DFT results

According to r2SCAN+rVV10, TiSiO4 (Cmmm) has a harmonic mean of the directional hole effective masses of 1.714 m_0.